Q: What does hybrid DFT (HSE06) give for calcium antimonide (Ca3Sb2) (space group P-3m1, No. 164)?
A: The net magnetization is 0.00 Bohr magnetons per atom.

Q: What does r2SCAN+U with independent particles and HSE06's gap, where absorption reaches 1 per μm give for copper titanate (CuTiO3) (space group P-1, No. 2) (gap: HSE06, wavelength: 193, thickness: 500) (remark: by direct transitions alone, 0.20 eV above the indirect gap)?
A: The photon energy at which the absorption coefficient reaches 1 μm⁻¹ is 3.60 eV.

Task: estimate the vdW-DF3-opt2 result for Ba3Al2Si3 (space group Cmcm).
Answer: mass per unit volume 4.06 g/cm3, energy above the convex hull of competing phases 14 meV per atom and N(EF) 0.62 per eV per atom

Q: What does DFT (r2SCAN) give for the (0001) surface of W3N (space group R-3c)?
A: The E_surf is 2.47 J/m^2.

Q: What does DFT (r2SCAN) give for MgHgAuAlO4 (space group P2/m)?
A: The electronic contribution to the dielectric constant from r2SCAN is 6.59.

Task: estimate the DFT (r2SCAN) result for Zr11N12 (space group P-3m1, No. 164).
Answer: mass per unit volume 6.80 g/cm3, energy above the convex hull of competing phases 10 meV per atom, cohesive energy 7.11 eV atom⁻¹ and N(EF) 0.30 per eV per atom

Q: What does DFT (r2SCAN) give for MgBe3Se4 (space group P-43m, No. 215)?
A: The calculated electronic band gap is 3.24 eV.

Q: What does r2SCAN+rVV10 give for Cd2GaAsS2 (space group Cmc2_1, No. 36)?
A: The V/N is 24.1 A^3/atom.

Q: What does a calculation of effective masses (r2SCAN on HSE06's structure, without spin-orbit coupling) give for Al2OSe2 (space group P-3m1, No. 164) (remark: or more)?
A: The largest principal effective mass of holes is 50 mₑ.

Q: What does DFT (r2SCAN) give for strontium metaborate (SrB2O4) (space group P2_1/c, No. 14)?
A: The incompressibility is 117 GPa.

Task: estimate the phonons alone in r2SCAN, at 300 K result for Ti2SiN (space group P6_3/mmc, No. 194) (spin-orbit: if heavy).
Answer: intrinsic (phonon-limited) resistivity ρe-ph at T = 300 K (r²SCAN plus SOC correction, if any) 12.95 uOhm cm and electron MFP at 300 K (r²SCAN, incl. SOC correction if any) 10.4 nm

Q: What does r2SCAN+rVV10 give for tetrafluorophosphorane (PHF4) (space group P2_12_12_1, No. 19)?
A: The formation enthalpy is -2.28 eV atom⁻¹.

Q: What does derived from HSE06, and from the Bethe-Salpeter equation (on r2SCAN's bands, from G0W0's gap), with any spin-orbit correction give for molybdenum trioxide (MoO3) (space group Amm2, No. 38) (gap: G0W0)?
A: The first bright exciton energy with spin-orbit correction is 3.53 eV.

Task: estimate the DFT (r2SCAN) result for HgSiN2 (space group I-42d, No. 122).
Answer: V/N 12.2 A^3/atom

Q: What does strained cells' levels (r2SCAN, without spin-orbit coupling) give for MgCd2ZnSb4 (space group Pc, No. 7) (temperature: 600, bands: hse06, carriers: holes, doping: 19)?
A: The deformation potential constant for holes is 1.5 eV.

Task: estimate the DFT (r2SCAN) result for Zn3AlPS3 (space group Amm2, No. 38).
Answer: mass per unit volume 3.68 g/cm3, energy above the convex hull of competing phases 4 meV per atom and cohesive energy 3.44 eV atom⁻¹